We ran LAK on r2SCAN geometries on a Zn atom (bonded to 4 O; 3.43 Å from the defect) at interstitial H (charge -1; as a hydroxyl; nearest metals Zn at 2.6 Å, Zn at 2.7 Å, In at 2.7 Å, In at 2.9 Å and Zn at 3.4 Å) in InGaZnO₄ in the amorphous state (remark: such values missed their lab check; a learned potential made the glass; it may ionize in a larger cell; metals trap two of the electrons, and in HSE06 such forms are almost never as stable as charge +1) and found that its ⁶⁷Zn quadrupole coupling C_Q (eQV_zz/h) is -22.1 MHz.